Mg<sub>4</sub>CuGa(001) (C2/c, No. 15), film 9.5 angstroms in thickness
functional: HSE06 hybrid DFT
D(E) averaged from about 0.2 eV below to about 0.2 eV above E<sub>F</sub>: 0.358 states/eV per atom